{"formula": "OsSrO3", "sg": "Pnma", "xc": "r2SCAN meta-GGA", "volume per atom [Å3/atom]": 12.3}